Computed values

NbCoTe2 in P3m1, No. 156, 2D form, 2-layer stack | HSE03 (remark: doubtful: the run may have ended in a false, metastable or unconverged electronic or spin state) | ionization potential (IP) 5.28 eV
SrClBr in P4/nmm, neutral Br-on-Cl antisite, 24-atom cell | GW (G0W0@HSE06) | calculated largest energy gap near the Fermi level 6.526 eV | calculated gap between the highest occupied and lowest unoccupied levels 6.526 eV